Simulation summary

| Compound | Symmetry | Functional | Theoretical VBM–CBM gap [eV] |
|---|---|---|---|
| GaAlAsP | Cm | revPBE+D3(BJ) | 1.5 |